Computed values

## SnK2Cs3P3 in P2_1/c, monoclinic, temperature: 300
Boltzmann equation in r2SCAN+rVV10 results
average lattice thermal conductivity at 300 K from the Boltzmann transport equation with r2SCAN: 0.45 W/(m K)
lowest principal lattice thermal conductivity at 300 K from the phonon Boltzmann equation with r2SCAN force constants: 0.42 W/(m K)
highest-to-lowest directional ratio of lattice thermal conductivity κl at 300 K obtained by solving the BTE with r2SCAN force constants: 1.16
mean fractional phonon linewidth ⟨Γ/ω⟩ at T = 300 K from vdW-corrected r²SCAN: 3.4 %
coherence fraction κC/(κP + κC) at 300 K in vdW-corrected r2SCAN: 30 %

## sulvanite (VCu3S4), temperature: 300, grain: 50
Boltzmann equation in r2SCAN+rVV10 results
average lattice thermal conductivity at 300 K from the Boltzmann transport equation with r2SCAN: 10.85 W/(m K)
lowest principal lattice thermal conductivity at 300 K from the phonon Boltzmann equation with r2SCAN force constants: 10.85 W/(m K)
highest-to-lowest directional ratio of lattice thermal conductivity κl at 300 K obtained by solving the BTE with r2SCAN force constants: 1.00
mean ratio of phonon line width to phonon frequency at 300 K (DFT-BTE, r2SCAN): 1.43 %
ratio of coherence conductivity κc to total lattice thermal conductivity κL at 300 K (BTE with the r2SCAN functional): 1.14 %
average lattice thermal conductivity at 300 K for a grain size of 50 nm (r2SCAN+rVV10): 3 W/(m K)

## Ga3Sc2HO6F in P2/m, monoclinic, temperature: 300
Boltzmann equation in r2SCAN results
average lattice thermal conductivity at 300 K from the Boltzmann transport equation with r2SCAN: 10.62 W/(m K)
lowest principal lattice thermal conductivity at 300 K from the phonon Boltzmann equation with r2SCAN force constants: 3.50 W/(m K)
highest-to-lowest directional ratio of lattice thermal conductivity κl at 300 K obtained by solving the BTE with r2SCAN force constants: 5.80
mean ratio of phonon line width to phonon frequency at 300 K (DFT-BTE, r2SCAN): 1.42 %
ratio of coherence conductivity κc to total lattice thermal conductivity κL at 300 K (BTE with the r2SCAN functional): 3.11 %

## SnRhSbO6 in P4_2nm, tetragonal, temperature: 300
Boltzmann equation in r2SCAN results
average lattice thermal conductivity at 300 K from the Boltzmann transport equation with r2SCAN: 34.45 W/(m K)
lattice thermal conductivity along the least conductive direction at 300 K (r2SCAN): 29.9 W/(m K)
highest-to-lowest directional ratio of lattice thermal conductivity κl at 300 K obtained by solving the BTE with r2SCAN force constants: 1.46
mean ratio of phonon line width to phonon frequency at 300 K (DFT-BTE, r2SCAN): 0.55 %
ratio of coherence conductivity κc to total lattice thermal conductivity κL at 300 K (BTE with the r2SCAN functional): 1.02 %

## TiZnCu2Te4 in P-42m, tetragonal, temperature: 300
Boltzmann equation in r2SCAN results
average lattice thermal conductivity at 300 K from the Boltzmann transport equation with r2SCAN: 5.05 W/(m K)
lowest principal lattice thermal conductivity at 300 K from the phonon Boltzmann equation with r2SCAN force constants: 5.02 W/(m K)
highest-to-lowest directional ratio of lattice thermal conductivity κl at 300 K obtained by solving the BTE with r2SCAN force constants: 1.01
mean ratio of phonon line width to phonon frequency at 300 K (DFT-BTE, r2SCAN): 0.99 %
ratio of coherence conductivity κc to total lattice thermal conductivity κL at 300 K (BTE with the r2SCAN functional): 0.86 %

## Nd2Ge2O7 in Fd-3m, temperature: 300
Boltzmann equation in r2SCAN results
average lattice thermal conductivity at 300 K from the Boltzmann transport equation with r2SCAN: 5.85 W/(m K)
lattice thermal conductivity along the least conductive direction at 300 K (r2SCAN): 5.90 W/(m K)
highest-to-lowest directional ratio of lattice thermal conductivity κl at 300 K obtained by solving the BTE with r2SCAN force constants: 1.00
mean ratio of phonon line width to phonon frequency at 300 K (DFT-BTE, r2SCAN): 2.65 %
ratio of coherence conductivity κc to total lattice thermal conductivity κL at 300 K (BTE with the r2SCAN functional): 10.32 %

## AlBeKAs2 in I-4m2, tetragonal, temperature: 300
Boltzmann equation in r2SCAN+rVV10 results
average lattice thermal conductivity at 300 K from the Boltzmann transport equation with r2SCAN: 4.08 W/(m K)
lattice thermal conductivity along the least conductive direction at 300 K (dispersion-corrected r2SCAN): 1.45 W/(m K)
r2SCAN+rVV10 anisotropy ratio (max/min) of the lattice thermal conductivity at 300 K: 3.7
mean fractional phonon linewidth ⟨Γ/ω⟩ at T = 300 K from vdW-corrected r²SCAN: 2.6 %
ratio of coherence conductivity κc to total lattice thermal conductivity κL at 300 K (BTE with the r2SCAN functional): 3.11 %

## ZnTeO4 in Cmmm, temperature: 300
Boltzmann equation in r2SCAN results
average lattice thermal conductivity at 300 K from the Boltzmann transport equation with r2SCAN: 14.64 W/(m K)
lowest principal lattice thermal conductivity at 300 K from the phonon Boltzmann equation with r2SCAN force constants: 4.97 W/(m K)
highest-to-lowest directional ratio of lattice thermal conductivity κl at 300 K obtained by solving the BTE with r2SCAN force constants: 4.57
mean ratio of phonon line width to phonon frequency at 300 K (DFT-BTE, r2SCAN): 2.14 %
ratio of coherence conductivity κc to total lattice thermal conductivity κL at 300 K (BTE with the r2SCAN functional): 2.23 %

## Bi4SnSr4 in P-43n, cubic, temperature: 300
Boltzmann equation in r2SCAN+rVV10 results
average lattice thermal conductivity at 300 K from the Boltzmann transport equation with r2SCAN: 0.57 W/(m K)
lowest principal lattice thermal conductivity at 300 K from the phonon Boltzmann equation with r2SCAN force constants: 0.57 W/(m K)
highest-to-lowest directional ratio of lattice thermal conductivity κl at 300 K obtained by solving the BTE with r2SCAN force constants: 1.00
mean fractional phonon linewidth ⟨Γ/ω⟩ at T = 300 K from vdW-corrected r²SCAN: 3.3 %
coherence fraction κC/(κP + κC) at 300 K in vdW-corrected r2SCAN: 31 %

## La3InPo6 in Cmc21, temperature: 300
Boltzmann equation in r2SCAN results
average lattice thermal conductivity at 300 K from the Boltzmann transport equation with r2SCAN: 0.98 W/(m K)
lowest principal lattice thermal conductivity at 300 K from the phonon Boltzmann equation with r2SCAN force constants: 0.90 W/(m K)
highest-to-lowest directional ratio of lattice thermal conductivity κl at 300 K obtained by solving the BTE with r2SCAN force constants: 1.19
mean ratio of phonon line width to phonon frequency at 300 K (DFT-BTE, r2SCAN): 1.91 %
ratio of coherence conductivity κc to total lattice thermal conductivity κL at 300 K (BTE with the r2SCAN functional): 8.89 %

## Mo2OsTe4 in P-1, triclinic, temperature: 300, grain: 20
Boltzmann equation in r2SCAN+rVV10 results
average lattice thermal conductivity at 300 K from the Boltzmann transport equation with r2SCAN: 7.48 W/(m K)
lowest principal lattice thermal conductivity at 300 K from the phonon Boltzmann equation with r2SCAN force constants: 7.02 W/(m K)
highest-to-lowest directional ratio of lattice thermal conductivity κl at 300 K obtained by solving the BTE with r2SCAN force constants: 1.12
mean ratio of phonon line width to phonon frequency at 300 K (DFT-BTE, r2SCAN): 0.63 %
ratio of coherence conductivity κc to total lattice thermal conductivity κL at 300 K (BTE with the r2SCAN functional): 0.62 %
average lattice thermal conductivity at 300 K for a grain size of 20 nm (BTE, r2SCAN): 1.31 W/(m K)

## RaNiO3 in P63/mmc, temperature: 300
Boltzmann equation in r2SCAN results
average lattice thermal conductivity at 300 K from the Boltzmann transport equation with r2SCAN: 21.84 W/(m K)
lattice thermal conductivity along the least conductive direction at 300 K (r2SCAN): 3.37 W/(m K)
maximum-to-minimum directional phonon thermal conductivity ratio at 300 K from the r²SCAN functional: 17.4
mean relative phonon linewidth at 300 K (r2SCAN): 1.2 %
ratio of coherence conductivity κc to total lattice thermal conductivity κL at 300 K (BTE with the r2SCAN functional): 0.81 %

## HfCuTlS3 in P2_1/m, monoclinic, temperature: 300
Boltzmann equation in r2SCAN results
average lattice thermal conductivity at 300 K from the Boltzmann transport equation with r2SCAN: 1.15 W/(m K)
lowest principal lattice thermal conductivity at 300 K from the phonon Boltzmann equation with r2SCAN force constants: 0.54 W/(m K)
highest-to-lowest directional ratio of lattice thermal conductivity κl at 300 K obtained by solving the BTE with r2SCAN force constants: 3.48
mean ratio of phonon line width to phonon frequency at 300 K (DFT-BTE, r2SCAN): 4.80 %
ratio of coherence conductivity κc to total lattice thermal conductivity κL at 300 K (BTE with the r2SCAN functional): 13.00 %

## GeSi3C4 in Pmn2_1, orthorhombic, temperature: 300
Boltzmann equation in r2SCAN results
average lattice thermal conductivity at 300 K from the Boltzmann transport equation with r2SCAN: 199.24 W/(m K)
lattice thermal conductivity along the least conductive direction at 300 K (r2SCAN): 188.4 W/(m K)
highest-to-lowest directional ratio of lattice thermal conductivity κl at 300 K obtained by solving the BTE with r2SCAN force constants: 1.10
mean ratio of phonon line width to phonon frequency at 300 K (DFT-BTE, r2SCAN): 0.17 %
ratio of coherence conductivity κc to total lattice thermal conductivity κL at 300 K (BTE with the r2SCAN functional): 0.07 %

## AlSb in Pbam, temperature: 300
Boltzmann equation in r2SCAN+rVV10 results
average lattice thermal conductivity at 300 K from the Boltzmann transport equation with r2SCAN: 18.52 W/(m K)
lattice thermal conductivity along the least conductive direction at 300 K (dispersion-corrected r2SCAN): 15.3 W/(m K)
r2SCAN+rVV10 anisotropy ratio (max/min) of the lattice thermal conductivity at 300 K: 1.6
mean fractional phonon linewidth ⟨Γ/ω⟩ at T = 300 K from vdW-corrected r²SCAN: 0.3 %
ratio of coherence conductivity κc to total lattice thermal conductivity κL at 300 K (BTE with the r2SCAN functional): 0.63 %
expt.: AlSb (F-43m): thermal conductivity = 0.6 W/(cm K), or 60 W/(m K) (298 K, lattice part)

## Si5As2 in C2/m, monoclinic, temperature: 300
Boltzmann equation in r2SCAN results
average lattice thermal conductivity at 300 K from the Boltzmann transport equation with r2SCAN: 32.16 W/(m K)
lattice thermal conductivity along the least conductive direction at 300 K (r2SCAN): 17.5 W/(m K)
maximum-to-minimum directional phonon thermal conductivity ratio at 300 K from the r²SCAN functional: 3.2
mean relative phonon linewidth at 300 K (r2SCAN): 0.4 %
ratio of coherence conductivity κc to total lattice thermal conductivity κL at 300 K (BTE with the r2SCAN functional): 0.00 %

## ZrRu2Si in Fm-3m, cubic, temperature: 300
Boltzmann equation in r2SCAN results
average lattice thermal conductivity at 300 K from the Boltzmann transport equation with r2SCAN: 16.25 W/(m K)
lowest principal lattice thermal conductivity at 300 K from the phonon Boltzmann equation with r2SCAN force constants: 16.25 W/(m K)
highest-to-lowest directional ratio of lattice thermal conductivity κl at 300 K obtained by solving the BTE with r2SCAN force constants: 1.00
mean ratio of phonon line width to phonon frequency at 300 K (DFT-BTE, r2SCAN): 0.60 %
ratio of coherence conductivity κc to total lattice thermal conductivity κL at 300 K (BTE with the r2SCAN functional): 1.00 %

## Nb2Au3Cu3Te8 in R3m, rhombohedral, temperature: 300
Boltzmann equation in r2SCAN results
average lattice thermal conductivity at 300 K from the Boltzmann transport equation with r2SCAN: 1.99 W/(m K)
lowest principal lattice thermal conductivity at 300 K from the phonon Boltzmann equation with r2SCAN force constants: 1.94 W/(m K)
highest-to-lowest directional ratio of lattice thermal conductivity κl at 300 K obtained by solving the BTE with r2SCAN force constants: 1.07
mean ratio of phonon line width to phonon frequency at 300 K (DFT-BTE, r2SCAN): 2.55 %
ratio of coherence conductivity κc to total lattice thermal conductivity κL at 300 K (BTE with the r2SCAN functional): 2.54 %

## FeCuSeS in Pmm2, orthorhombic, temperature: 300
Boltzmann equation in r2SCAN results
remark: without scattering by spins
average lattice thermal conductivity at 300 K from the Boltzmann transport equation with r2SCAN: 8.91 W/(m K)
lowest principal lattice thermal conductivity at 300 K from the phonon Boltzmann equation with r2SCAN force constants: 7.37 W/(m K)
highest-to-lowest directional ratio of lattice thermal conductivity κl at 300 K obtained by solving the BTE with r2SCAN force constants: 1.35

## CaPo in Fm-3m, temperature: 300
Boltzmann equation in r2SCAN results
average lattice thermal conductivity at 300 K from the Boltzmann transport equation with r2SCAN: 7.99 W/(m K)
lowest principal lattice thermal conductivity at 300 K from the phonon Boltzmann equation with r2SCAN force constants: 7.99 W/(m K)
highest-to-lowest directional ratio of lattice thermal conductivity κl at 300 K obtained by solving the BTE with r2SCAN force constants: 1.00
mean ratio of phonon line width to phonon frequency at 300 K (DFT-BTE, r2SCAN): 2.25 %
ratio of coherence conductivity κc to total lattice thermal conductivity κL at 300 K (BTE with the r2SCAN functional): 0.67 %

## Al4Au4Sr3Ba3O10 in R3, rhombohedral, temperature: 300
Boltzmann equation in r2SCAN results
average lattice thermal conductivity at 300 K from the Boltzmann transport equation with r2SCAN: 0.83 W/(m K)
lowest principal lattice thermal conductivity at 300 K from the phonon Boltzmann equation with r2SCAN force constants: 0.78 W/(m K)
highest-to-lowest directional ratio of lattice thermal conductivity κl at 300 K obtained by solving the BTE with r2SCAN force constants: 1.17
mean relative phonon linewidth at 300 K (r2SCAN): 2.8 %
ratio of coherence conductivity κc to total lattice thermal conductivity κL at 300 K (BTE with the r2SCAN functional): 35.00 %

## InK2RbAs2 in Ibam, orthorhombic, temperature: 300
Boltzmann equation in r2SCAN+rVV10 results
average lattice thermal conductivity at 300 K from the Boltzmann transport equation with r2SCAN: 0.66 W/(m K)
lowest principal lattice thermal conductivity at 300 K from the phonon Boltzmann equation with r2SCAN force constants: 0.60 W/(m K)
highest-to-lowest directional ratio of lattice thermal conductivity κl at 300 K obtained by solving the BTE with r2SCAN force constants: 1.17
mean fractional phonon linewidth ⟨Γ/ω⟩ at T = 300 K from vdW-corrected r²SCAN: 4.7 %
coherence fraction κC/(κP + κC) at 300 K in vdW-corrected r2SCAN: 23 %

## spinel Co2MgO4, temperature: 300
Boltzmann equation in r2SCAN results
average lattice thermal conductivity at 300 K from the Boltzmann transport equation with r2SCAN: 64.18 W/(m K)
lowest principal lattice thermal conductivity at 300 K from the phonon Boltzmann equation with r2SCAN force constants: 64.18 W/(m K)
highest-to-lowest directional ratio of lattice thermal conductivity κl at 300 K obtained by solving the BTE with r2SCAN force constants: 1.00
mean ratio of phonon line width to phonon frequency at 300 K (DFT-BTE, r2SCAN): 0.39 %
ratio of coherence conductivity κc to total lattice thermal conductivity κL at 300 K (BTE with the r2SCAN functional): 1.68 %

## AuKO2 in Pmmm, orthorhombic, temperature: 300
Boltzmann equation in r2SCAN results
average lattice thermal conductivity at 300 K from the Boltzmann transport equation with r2SCAN: 11.42 W/(m K)
lattice thermal conductivity along the least conductive direction at 300 K (r2SCAN): 2.13 W/(m K)
maximum-to-minimum directional phonon thermal conductivity ratio at 300 K from the r²SCAN functional: 13.8
mean relative phonon linewidth at 300 K (r2SCAN): 2.3 %
ratio of coherence conductivity κc to total lattice thermal conductivity κL at 300 K (BTE with the r2SCAN functional): 1.28 %